Simulation summary

Crystal; Symmetry; System; Method; Remark; Result
wurtzite AlN; -; K substituting for Al, charge +1, spin 3/2, about C3v symmetry, nucleus: Al with 4 N at 1.86 to 1.89 Å, 1.89 Å from the atom with the most spin, mean of 6 alike; DFT-HSE06; "a state with opposed spins is lower; the ground state is unsure; the isotropic part lacks core polarization"; "isotropic ²⁷Al hyperfine coupling a -9.39 MHz; axial ²⁷Al hyperfine coupling b (A∥ = a + 2b) 0.26 MHz"
Zn_Al near the a-Al2O3/a-InGa3Zn2O8 interface; -; 0.2 Å into the amorphous InGa3Zn2O8 from interface 1, at a site bonded to 5 O; DFT-HSE06; one site in one model; "net spin moment (charge state +1) 0.00 μB; length of the Zn atom's shortest bond, to O (charge state +1) 1.885 Å; intrinsic atomic orbital (IAO) charge of the Zn atom (charge state +1) 1.55 e"
polar orthorhombic (Pca21) HfO2 with Ca on 3.12% of the cation sites and Mo on 3.12% of the cation sites; -; stress-free, one quasi-random Hf30CaMoO64 cell, uniform polarization reversal with oxygen crossing the cation planes, through Pbcm; DFT-r2SCAN; not checked against measurements; "switching barrier 172.1 meV per formula unit; energy of the reversed state relative to the start, with the dopants left in place 0.8 meV per formula unit; spontaneous polarization (half the charge switched along c) 70.2 μC/cm²"
amorphous In-Ga-Zn oxide (In:Ga:Zn = 3:1:1); -; "O atom (neighbours Zn at 1.89 Å (which has 4 O), Zn at 1.94 Å (3 O), In at 2.05 Å (4 O); 2.42 Å from the defect) at an O vacancy holding one H (charge +1; as H on metal; the missing O was bonded to 2 In and 2 Zn; nearest metals Zn at 1.9 Å, Zn at 1.9 Å, In at 2.1 Å, In at 2.5 Å and Zn at 3.7 Å)"; LAK ΔSCF on r²SCAN geometries; "not checked against measurements; a learned potential made the glass; without the cell's charged background, about 0.2 eV higher per unit of positive charge"; core-level O 1s binding-energy shift (relative to its element's mean in the defect-free film) -0.29 eV
amorphous InGaZnO_x (In/Ga/Zn molar ratio 1/1/2); -; "Zn atom (bonded to 4 O and 1 H; to 3 O without the defect; 1.78 Å from the defect) at an O vacancy with one H 2.1 Å away (charge -1; as H on metal; the missing O was bonded to 2 Ga and 1 Zn; the metals nearest to the vacant site are Ga at 1.4 Å, Ga at 1.4 Å, Zn at 2.1 Å, In at 3.1 Å and Zn at 3.1 Å)"; HSE06 on r²SCAN geometries; "such values missed their lab check; a learned potential made the glass; metals trap two of the electrons, and in HSE06 such forms are almost never as stable as charge +1; the sign means little, as η is near 1"; quadrupole coupling C_Q of ⁶⁷Zn -23.8 MHz
clean Pt(111); -; "surface Pt atom (bonded to 9 Pt, and to F of the adsorbate; 0.1 Å above the adsorbate-free surface's top heavy atom) beside adsorbed atomic F, coverage 0.94 per nm²"; PBEsol ΔSCF on r²SCAN+rVV10 geometries; its lab check passed, but had no case like this; "core-level Pt 4f7/2 binding energy (from the Fermi level, calibrated to one measured line) 71.43 eV; core-level Pt 4f7/2 binding-energy shift (relative to the substrate's own line) 0.37 eV"
InGaZnO4; P2/m; F–W defect pair (F_i–W_In), Ga and Zn ordered in rows, charge +1, spin 1/2, on the In site with 6 O at a mean 2.19 Å, about Cs symmetry, nucleus: In with 6 O at 2.12 to 2.32 Å, 3.32 Å from the atom with the most spin, mean of 2 alike; DD-PBE0 on HSE06 geometries; "sensitive to the k-mesh; rough, as it's sensitive to the k-mesh; the isotropic part lacks core polarization"; "isotropic ¹¹⁵In hyperfine coupling a 19.7 MHz; axial ¹¹⁵In hyperfine coupling b (A∥ = a + 2b) 0.51 MHz"
SrF2(111) surface; -; reaction Sr* + 2 F* + CH3COOH(g) → Sr vacancy + SrF(CH3COO)(g) + HF(g) at a top Sr atom (originally bonded to 7 F), 1.29 nm² cell; rev-vdW-DF2//r²SCAN+rVV10; r2SCAN+rVV10 missed its lab check on which materials etch; overall reaction energy per atom removed 5.90 eV
SiF2CH3(a) → CH3(a) + SiF2(a), Ti5Si3(0001), Si/Ti termination; -; -; rev-vdW-DF2; "this method missed its lab check; the program warned about an electronic state"; activation barrier from the adsorbed reactant 1.57 eV
bixbyite Sc2O3; -; vacancy–Al defect pair (V_O–Al_Sc), in its lowest form at each charge; DD-r²SCAN; "its two charges lie on unlike sites or axes; not checked against measurements"; "transition level above valence band (+2/+1) 4.27 eV; pressure coefficient of the transition level's height above the valence band (+2/+1) -12 meV/GPa; pressure coefficient of the transition level's depth below the conduction band (+2/+1) 21 meV/GPa"
RhSi; Pnma; carbon atoms inserted at random interstitial positions, 6.0 per 100 lattice sites; DFT-PBEsol; "the interstitials may not be on their most stable site; a cell changed shape, which a film might not allow"; "shortest distance from C to the nearest C 3.01 Å; shortest distance from C to the nearest Rh 1.89 Å; shortest distance from C to the nearest Si 1.81 Å; shortest distance from Rh to the nearest Rh 2.74 Å; shortest distance from Rh to the nearest Si 2.31 Å; shortest distance from Si to the nearest Si 2.51 Å"
amorphous HfO2 surface model (OH coverage = 6.7 nm⁻²); -; "band of the bend of OH bonded to Hf (mixed with the bend of OH bonded to two Hf; Hf-O stretch of OH bonded to two Hf; the lower in wavenumber of 2 such; one mode per cell), 1.2 nm² cell"; rev-vdW-DF2; "not checked against measurements; one small patch, and a learned potential made the glass"; infrared intensity (per cell, field normal to the surface) 6.7 km/mol